* t-O2Zr, at 2.5 GPa: PBEsol a 3.564 Å, unit cell dimension c 5.134 Å, mass per unit volume 6.275 g/cc, mean nearest-neighbour distance 2.068 Å, distance from zirconium to the closest atom in its first coordination shell 2.068 Å, largest Zr–ligand distance in the first coordination shell 2.068 Å [measured: O2Zr (tetragonal, P42/nmc) at ambient pressure: a = 5.11 Å (face-centred fluorite-type cell), density 6.1 g/cm³]
* Co3GePdSi3 (R3): PBE a 6.449 Å, unit cell dimension c 8.087 Å, mass per unit volume 7.528 g/cc, mean nearest-neighbour distance 2.358 Å, distance from palladium to the closest atom in its first coordination shell 2.448 Å, largest Pd–ligand distance in the first coordination shell 2.858 Å
* FeCo2Ni3 (C2/m), at 20 GPa: PBEsol a 7.702 Å, lattice constant b 3.361 Å, unit cell dimension c 4.828 Å, mass per unit volume 9.885 g/cc, mean nearest-neighbour distance 2.372 Å, distance from nickel to the closest atom in its first coordination shell 2.375 Å
* MoO2S2W (P-6m2), at 6 GPa: PBE+D3(BJ) a 2.941 Å, unit cell dimension c 10.65 Å, mass per unit volume 7.822 g/cc, mean nearest-neighbour distance 2.218 Å, distance from sulfur to the closest atom in its first coordination shell 2.364 Å, largest S–ligand distance in the first coordination shell 2.364 Å